Q: What does DFT (PBE) give for cubic SrSnO3 [Pm-3m] (remark: doubtful)?
A: The ε(0) is 91.
Experimentally, SrSnO3 (Pnma) has a static permittivity of 12 (ceramic).

Q: What does optB88-vdW give for HfSi2 [P6/mmm] (remark: doubtful: it includes the strain energy of another functional's geometry)?
A: The formation energy is 0.0 eV atom⁻¹.

Q: What does EAM (force field) give for CoPt7Ni6 [C2/m] (+1.5% uniaxial strain along [001])?
A: The ΔE vs. the undeformed cell is 1.221 meV per atom and the longitudinal stress in uniaxial tension (+) or compression (−) is 2.083 GPa.

Task: estimate the DFT (PBE) result for CuFeZr2O6 [R3].
Answer: formation energy -2.2 eV atom⁻¹

Task: estimate the DFT (PBEsol) result for In2GaAlO6 [R3] (-4.5% biaxial strain in the (0001) plane).
Answer: ΔE vs. the undeformed cell 62.83 meV per atom and mean in-plane stress σ∥ (positive = tensile) -21.68 GPa

Q: What does MACE-MPA-0 (machine-learned potential) give for HfSnSi2O8 [I-4m2]?
A: The c44 is 85.31 GPa.

Q: What does rigid-ion Morse (force field) give for SnGe2SiO8 [P3] (remark: without LO-TO splitting)?
A: The highest-frequency Γ mode without LO–TO splitting is 1060 cm^-1.

Q: What does non-SCC DFTB (tight binding) give for high quartz (silica) (+2.4% biaxial strain in the (0001) plane, other dimensions held)?
A: The ΔE vs. the undeformed cell is 13.97 meV per atom and the mean in-plane stress σ∥ (positive = tensile) is 6.921 GPa.